Calculated properties

crystal & space group & system & expt. & functional & remark & formation energy [eV per atom] \\
\hline
orthorhombic SnMgGe$_4$O$_6$ & No. 25 & - & - & r2SCAN+rVV10 & - & -1.4 \\
Si3CGe2 & P3m1 & - & - & r²SCAN & - & 0.4 \\
hexagonal NbSe$_2$ & No. 194 & ultrathin sheet, number of layers: 1 & - & optB88-vdW & doubtful: it includes the strain energy of another functional's geometry & -0.8 \\
orthorhombic GeAsSe & No. 52 & - & - & PET-OMat-S+D3(BJ) (machine-learned potential) & - & -0.1 \\
orthorhombic ZnSiN$_2$ & No. 33 & - & - & PET-OMAD-S (machine-learned potential) & - & -0.9 \\
hexagonal Sc$_3$YB$_8$ & No. 191 & - & - & rSCAN & doubtful: it includes the strain energy of another functional's geometry & -0.8 \\
trigonal Al$_6$As$_2$PSb$_3$ & No. 157 & - & - & SevenNet-0+D3(BJ) (machine-learned potential) & - & -0.3 \\
monoclinic ordered Sn$_{0.25}$Si$_{0.5}$Ge$_{0.25}$O$_2$ & No. 6 & - & - & PW91 & doubtful: it includes the strain energy of another functional's geometry & -2.0 \\
MgI2O6 & P3 & sheet, 1 layer & - & PBE+D3(BJ) & doubtful & -0.7 \\
monoclinic Pb$_7$MgS$_8$ & No. 10 & - & - & LDA & doubtful: it includes the strain energy of another functional's geometry & -0.7 \\
L21 AlRu$_2$Ti & - & - & - & optB88-vdW & doubtful: it includes the strain energy of another functional's geometry & -0.7 \\
FeB-type HfSi & No. 62 & - & formation enthalpy -34 kcal/mol (298 K, listed as formation energy) & GGA-PBE & - & -0.8 \\